Simulation summary

r²SCAN+rVV10 run on bare TiN(100) slab, reaction Hf(OiPr)4 → C12H27HfO4* + H* (by C-H scission, with the H going to the surface's N; Hf(OiPr)4 = tetraisopropoxohafnium), simulation cell cross-section 1.78 nm² (remark: this method missed its lab check on barriers) finished: activation energy from the adsorbed state = 1.29 eV, ETS relative to the separated reactants = -2.80 eV
RPBE//r²SCAN+rVV10 run on unpassivated Si(111)-2×2 surface with silicon adatoms, reaction Si2H6(g) → Si2H5* + H* (dissociative adsorption; Si2H5 goes to the Si rest atom and H to the Si adatom) at an adatom and the nearest rest atom (bare Si and bare Si), periodic surface cell, 1.54 nm² (remark: r2SCAN+rVV10 missed its lab check on barriers; a lower path may exist) finished: activation barrier relative to the adsorbed state = 0.73 eV, ETS relative to separated reactants = 0.91 eV, reverse reaction barrier = 2.21 eV, overall reaction barrier, maximum energy rise from any state to a subsequent state = 0.91 eV